With SevenNet-0 (machine-learned potential), we obtain for Ni₂Co₂Ir₄Al₃Sc₅ (space group No. 6) (remark: doubtful) an energy of mixing from Sc4Ir2CoNi and Al4Ir2CoNi in the R-3m structure of -15.46 meV/atom.